HSE06 run on Si, Pt on a lattice site finished: E(+1/0) - E_VBM = 0.42 eV, donor ionization energy (+1/0) = 0.73 eV, acceptor ionization energy (0/−1) = 0.96 eV, E_CBM - E(0/−1) = 0.18 eV; vs experiment: Si (Fd-3m): defect level above the valence band = 0.32 eV (for Pt, donor, deep), defect level below the conduction band = 0.85 eV (for Pt, donor), defect level above the valence band = 0.34 eV (for Pt, acceptor, assignment uncertain), defect level below the conduction band = 0.26 eV (for Pt, acceptor, n-type)
r²SCAN with spin–orbit coupling run on CaMnO2 (space group Pmmn) finished: magneto-crystalline anisotropy energy density K_MCA = 0.029 MJ/m³, magnetic anisotropy energy (MAE) = 0.0089 meV per magnetic atom
HSE06 with spin–orbit coupling run on Ba2BiAlO6 (space group Fm-3m) finished: Seebeck coefficient at zero doping and 900 K with 1/τ(E) ∝ DOS(E) = -621 μV/K
r2SCAN run on La8AuGa2 (space group C2/m), 197Au Mössbauer spectroscopy finished: ΔEQ(Au) = 0.74 mm/s, main component Vzz of the EFG tensor at Au = 6.15 ×10²¹ V/m², ηQ(Au) = 0.93